compound & system & method & remark & result \\
\hline
PF$_{3}$-covered Rh(111) & 1.01 nm² of surface per periodic cell & RPBE//rev-vdW-DF2 & - & adsorption energy per adsorbate averaged over the adlayer, 1.0 per square nanometre, negative if bound -1.20 eV; adsorption energy per adsorbate averaged over the adlayer, 2.0 per square nanometre, negative if bound -1.19 eV; adsorption energy per adsorbate averaged over the adlayer, 3.0 per square nanometre, negative if bound -1.19 eV; adsorption energy per adsorbate averaged over the adlayer, 4.0 per square nanometre, negative if bound -1.19 eV; adsorption energy per adsorbate averaged over the adlayer, 5.0 per square nanometre, negative if bound -0.84 eV; adsorption energy per adsorbate averaged over the adlayer, 6.0 per square nanometre, negative if bound -0.45 eV \\
CH$_{2}$CHCHCH$_{2}$-covered Ru(10$\bar{1}$5) & 1.35 nm² of surface per periodic cell & optB88-vdW//rev-vdW-DF2 & - & adsorption energy per adsorbate averaged over the adlayer, 0.7 per square nanometre, negative if bound -3.05 eV; adsorption energy per adsorbate averaged over the adlayer, 1.5 per square nanometre, negative if bound -2.88 eV; adsorption energy per adsorbate averaged over the adlayer, 2.2 per square nanometre, negative if bound -2.59 eV; adsorption energy per adsorbate averaged over the adlayer, 3.0 per square nanometre, negative if bound -2.31 eV; adsorption energy per adsorbate averaged over the adlayer, 3.7 per square nanometre, negative if bound -2.08 eV; adsorption energy per adsorbate averaged over the adlayer, 4.4 per square nanometre, negative if bound -1.66 eV \\
an adlayer of CH3 on Al-terminated θ-CuAl2(001) & 1.46 nm² cell & optB88-vdW//rev-vdW-DF2 & not checked against measurements; the surface itself rearranges & adsorption energy per adsorbate averaged over the adlayer, 4.1 per square nanometre, negative if bound -2.31 eV; adsorption energy per adsorbate averaged over the adlayer, 6.8 per square nanometre, negative if bound -2.28 eV; adsorption energy per adsorbate averaged over the adlayer, 8.9 per square nanometre, negative if bound -2.13 eV \\
overlayer of C$_{6}$H$_{6}$ on Si-terminated C54-phase TiSi$_{2}$(111) & 1.82 nm² of surface per periodic cell & optB88-vdW//rev-vdW-DF2 & not checked against measurements; at best metastable in rev-vdW-DF2; a forced packing, past saturation; lies above a mixture of thinner and denser layers in rev-vdW-DF2 & adsorption energy per adsorbate averaged over the adlayer, 3.9 per square nanometre, negative if bound 0.77 eV \\
an adlayer of CH3 on Ir(211) & 1.09 nm² cell & RPBE//rev-vdW-DF2 & the surface itself rearranges; at best metastable in rev-vdW-DF2; a forced packing, past saturation & adsorption energy per adsorbate averaged over the adlayer, 13.7 per square nanometre, negative if bound -0.73 eV \\
(110) surface of molybdenum covered with adsorbed ethylbenzene & 1.75 nm² cell, PhEt: ethylbenzene & rev-vdW-DF2 & not checked against measurements; at best metastable in rev-vdW-DF2; a forced packing, past saturation & adsorption energy per adsorbate averaged over the adlayer, 3.4 per square nanometre, negative if bound -1.39 eV \\
adsorption layer of CH$_{3}$ on the (10$\bar{1}$1) facet of hexagonal MoSi$_{2}$ with silicon termination & 1.07 nm² of surface per periodic cell & r2SCAN+rVV10//rev-vdW-DF2 & not checked against measurements & adsorption energy per adsorbate averaged over the adlayer, 0.9 per square nanometre, negative if bound -2.46 eV; adsorption energy per adsorbate averaged over the adlayer, 2.8 per square nanometre, negative if bound -2.37 eV; adsorption energy per adsorbate averaged over the adlayer, 3.7 per square nanometre, negative if bound -2.32 eV; adsorption energy per adsorbate averaged over the adlayer, 5.6 per square nanometre, negative if bound -2.26 eV \\